* Sn5TeSe5 [P-1], neutral Se on the Sn site (site 1 of 3), 33-atom cell, from the pure elements: r²SCAN defect formation enthalpy ΔH_f 1.09 eV
* zirconium sulfide (ZrS2) [Fd-3m]: HSE lattice constant a 10.45 Å, theoretical density 3.617 g/cm³, average distance from each atom to its closest neighbor 2.564 Å, shortest interatomic distance 2.564 Å; vs measured: ZrS2 (P-3m1): density = 3.82 g/cm³ (pycnometry)
* Ta3Pd7Au2 [I4/mmm], neutral Au-on-Pd antisite (next to 2 Au, 6 Pd and 4 Ta), 24-atom cell: BEEF-vdW mean density of states in a window of roughly ±0.4 eV centred on E_F 0.550 states/eV per atom
* USeO5 [P2_1/m]: rVV10 calculated min. direct gap 1.991 eV
* lead tin selenide (PbSn4Se5) [C2/m], (100) face, 12.2 Å film: SG4 (remark: doubtful: it includes the strain energy of another functional's geometry) E_surf 0.33 J/m^2
* CdZn3S3Se [P3m1], neutral Zn-on-Cd antisite (next to 1 S and 3 Se), 48-atom cell, from the pure elements: OFR2 (remark: doubtful: it includes the strain energy of another functional's geometry) defect formation enthalpy ΔH_f -0.38 eV
* NbW2S3Se3 [P3m1]: r2SCAN+rVV10 lattice constant a 3.289 Å, c 19.00 Å
* Lu2TiO5 [C2/c]: GGA-PBEsol calculated max. energy gap near E_F 2.942 eV, calculated E_LUMO − E_HOMO 2.942 eV
* Mg2SiO4 [P-3m1], substitutional Sb on the Si site, 1 in 6: GGA-PBEsol total spin magnetic moment of the cell 1 μB, maximum site-projected spin moment 0.228 μB
* B2 NiAl: HSE03 mean density of states in a window of roughly ±0.4 eV centred on E_F 0.303 states/eV per atom
* hafnium ruthenium silicide (HfRu2Si2) [I4/mmm], (100) face, 4.0 Å film: HSE mean density of states in a window of roughly ±0.2 eV centred on E_F 0.632 states/eV per atom
* Sc-Cu-Sn compound Sc2Cu2Sn [P4/mbm], (101) face, 7.8 Å film: HSE (remark: doubtful: it includes the strain energy of another functional's geometry) E_surf 1.42 J/m^2
* orthorhombic MgSiN2 [Pna2_1], substitutional Mo on the Mg site, 1 in 8: mTASK total spin magnetic moment of the cell 2.002 μB, maximum site-projected spin moment 1.627 μB
* In3AlO6 [P-6m2], (11-20) surface, 3.4 Å film: DFT-LDA ionisation energy 6.82 eV
* Nb-Au compound NbAu2 [P6/mmm], substitutional Cr on the Nb site, 1 in 9: HSE (remark: doubtful) ΔE_sub 0.74 eV
* Cd6ZnS7 [I-4m2], neutral S vacancy (site 1 of 4), 28-atom cell, from the pure elements: r²SCAN defect formation enthalpy ΔH_f 2.93 eV